{"formula": "amorphous Si0.61B0.28Li0.11O1.695", "xc": "r2SCAN+rVV10", "remark": "a learned potential made the glass", "density [g/cm³]": 2.115, "Young's modulus [GPa]": 47.0, "mean coordination of the cations": 3.71, "mean bond length [Å]": 1.610, "formation energy [eV/atom]": -2.81}
{"formula": "amorphous Ag15Sb10Se51Si24", "xc": "r2SCAN+rVV10", "remark": "a learned potential made the glass", "density [g/cm³]": 4.840, "Young's modulus [GPa]": 30.6, "mean coordination": 3.38, "mean bond length [Å]": 2.527, "formation energy [eV/atom]": -0.218}
{"formula": "amorphous La52Ti31Hf17 oxide", "xc": "r2SCAN+rVV10", "remark": "a learned potential made the glass", "density [g/cm³]": 6.126, "Young's modulus [GPa]": 95.3, "mean coordination of the cations": 6.41, "mean bond length [Å]": 2.284, "formation energy [eV/atom]": -3.66}
{"formula": "amorphous B17Co71Y12", "xc": "DFT (r2SCAN)", "remark": "a learned potential made the glass", "density [g/cm³]": 7.453, "mean coordination": 11.8, "mean bond length [Å]": 2.539, "formation energy [eV/atom]": -0.0132}
{"formula": "amorphous As39Se8.4Si11.5Te41.1", "xc": "a learned potential", "density [g/cm³]": 4.730, "number density [atoms/nm³]": 31.13, "mean coordination": 2.672}
{"formula": "amorphous Hf0.94Si0.06O2", "xc": "r2SCAN+rVV10", "remark": "a learned potential made the glass", "density [g/cm³]": 8.939, "Young's modulus [GPa]": 132, "mean coordination of the cations": 6.17, "mean bond length [Å]": 2.082, "formation energy [eV/atom]": -3.66}
{"formula": "amorphous Ga25Ge14Se61", "xc": "r2SCAN+rVV10", "remark": "a learned potential made the glass", "density [g/cm³]": 4.677, "Young's modulus [GPa]": 31.4, "mean coordination": 3.02, "mean bond length [Å]": 2.426, "formation energy [eV/atom]": -0.444}
{"formula": "amorphous Hf0.6Zr0.28Ti0.12O2", "xc": "r2SCAN+rVV10", "remark": "a learned potential made the glass", "density [g/cm³]": 7.752, "Young's modulus [GPa]": 148, "mean coordination of the cations": 6.49, "mean bond length [Å]": 2.101, "formation energy [eV/atom]": -3.66}
{"formula": "amorphous Al6B12Cr9Fe73", "xc": "DFT (r2SCAN)", "remark": "a learned potential made the glass", "density [g/cm³]": 7.043, "mean coordination": 12.4, "mean bond length [Å]": 2.538, "formation energy [eV/atom]": 0.0877}
{"formula": "amorphous Ge26Se43Te31", "xc": "r2SCAN+rVV10", "remark": "a learned potential made the glass", "density [g/cm³]": 4.660, "Young's modulus [GPa]": 16.7, "mean coordination": 2.54, "mean bond length [Å]": 2.490, "formation energy [eV/atom]": -0.0928}
{"formula": "amorphous Si0.47Al0.29Li0.17Ba0.07O1.53", "xc": "r2SCAN+rVV10", "remark": "a learned potential made the glass", "density [g/cm³]": 2.840, "Young's modulus [GPa]": 74.9, "mean coordination of the cations": 4.32, "mean bond length [Å]": 1.886, "formation energy [eV/atom]": -3.02}
{"formula": "amorphous SiAlOxNy (Si:Al = 75:25, O:N = 25:75)", "xc": "r2SCAN+rVV10", "remark": "a learned potential made the glass", "density [g/cm³]": 3.003, "Young's modulus [GPa]": 220, "mean coordination of the cations": 4.06, "mean bond length [Å]": 1.760, "formation energy [eV/atom]": -1.55}